Mn₆Lu₂O₉ in Cmc2₁ by r2SCAN+U -> ΔHf -2.50 eV per atom
CoBeF₆ in R3̄ by r2SCAN+U -> ΔHf -2.26 eV per atom
Pr3Pt3Bi4 in I-43d by r2SCAN -> ΔHf -0.96 eV per atom
RbSb2 in C2/m by r2SCAN+rVV10 -> ΔHf -0.40 eV per atom
Tb₃HO₄ in P6̄m2 by r2SCAN -> ΔHf -3.16 eV per atom
EuNiIn2 in Cmcm by PBE -> ΔHf -0.40 eV per atom
Te₁₁Cl₂ in C2 by r2SCAN+D4 -> ΔHf -0.11 eV per atom
potassium fluoborate in P4/n by r2SCAN -> ΔHf -3.23 eV per atom [experiment: KBF4 (Pnma): formation enthalpy = -451.6 kcal/mol (298 K, solution calorimetry)]
silver iron oxide in I4̄m2 by r2SCAN+U -> ΔHf -1.02 eV per atom
3R-silver cobaltite by r2SCAN -> ΔHf -1.00 eV per atom
Al₆Ni₃Si in R3̄m, spin-paired calculation by r2SCAN -> ΔHf -0.45 eV per atom
iodine oxytrifluoride in Cm by r2SCAN+rVV10 -> ΔHf -1.30 eV per atom